DFT results

AlB₃N₄ [Imm2, #44] (under an applied pressure of 1.5 GPa) was studied in GFN1-xTB (tight binding) (remark: doubtful: it relaxed to a cell whose proportions differ from the given one's by over 8%), where its frequency of the lowest Γ-point optical mode (negative values denote imaginary frequencies) equals -326.0 cm-1.

CaSc₂TiO₆ [Imm2, #44] was studied in rigid-ion Morse (force field), where its frequency of the lowest Γ-point optical mode (negative values denote imaginary frequencies) equals 48.36 cm-1.

ordered Cs₀.₅Rb₀.₅InBr₀.₅Cl₂.₅ [Imm2, #44] was studied in PET-OMat-S+D3(BJ) (machine-learned potential), where its frequency of the lowest Γ-point optical mode (negative values denote imaginary frequencies) equals -33.03 cm-1.

YSc4N5 [C2/m] was studied in PBEsol, where its frequency of the lowest Γ-point optical mode (negative values denote imaginary frequencies) equals 182.3 cm-1.

PbSnSe2 [R-3m] (on the lattice of PbSnS2) was studied in MACE-MPA-0 (machine-learned potential), where its frequency of the lowest Γ-point optical mode (negative values denote imaginary frequencies) equals 70.92 cm-1.

MgCd₂ [Fd3̄m, #227] was studied in PBE, where its frequency of the lowest Γ-point optical mode (negative values denote imaginary frequencies) equals -36.94 cm-1.

ordered Sn₀.₂₅Ge₀.₇₅ [P3m1, #156] (+4.5% [11̄00]/[112̄0] shear strain) was studied in PBEsol, where its frequency of the lowest Γ-point optical mode (negative values denote imaginary frequencies) equals 36.47 cm-1.

Within PET-MAD-S 1.6 (machine-learned potential), CsCd₄As₃ [P4/mmm, #123] is found to have a frequency of the lowest Γ-point optical mode (negative values denote imaginary frequencies) of 40.25 cm-1.

ordered Ga₀.₇₅Al₀.₂₅As [Amm2, #38] (under an applied pressure of 8 GPa) was studied in PBE, where its frequency of the lowest Γ-point optical mode (negative values denote imaginary frequencies) equals 47.19 cm-1.

YLuTaNbO₈ [P2, #3] was studied in MACE-MPA-0 (machine-learned potential), where its frequency of the lowest Γ-point optical mode (negative values denote imaginary frequencies) equals 88.78 cm-1.

L10 PdPt [P4/mmm, #123] was studied in PET-OMat-S (machine-learned potential), where its frequency of the lowest Γ-point optical mode (negative values denote imaginary frequencies) equals 137.8 cm-1.

Within PBEsol, trigonal Te [P3121] (+0.5% biaxial strain in the (0001) plane) is found to have a frequency of the lowest Γ-point optical mode (negative values denote imaginary frequencies) of 82.67 cm-1.

Within SevenNet-l3i5 (machine-learned potential), Li₅Ta₄O₈ [F4̄3m, #216] is found to have a frequency of the lowest Γ-point optical mode (negative values denote imaginary frequencies) of -44.94 cm-1.

WGeSi [I4mm, #107] was studied in PBEsol, where its frequency of the lowest Γ-point optical mode (negative values denote imaginary frequencies) equals 186.4 cm-1.

CoPtAl₂ [P4/mmm, #123] was studied in PET-OMat-S (machine-learned potential), where its frequency of the lowest Γ-point optical mode (negative values denote imaginary frequencies) equals 120.8 cm-1.

α-quartz GeO₂ was studied in rigid-ion Morse (force field), where its frequency of the lowest Γ-point optical mode (negative values denote imaginary frequencies) equals 103.0 cm-1.